{"compound": "HfCl4 adsorbed on Si(100)-(2×1), with one Cl on each dimer atom", "system": "coverage 0.85 per nm², intact", "method": "rev-vdW-DF2//r2SCAN+rVV10", "remark": "not checked against measurements", "adsorption energy E_ads (negative = exothermic) [eV]": -0.29}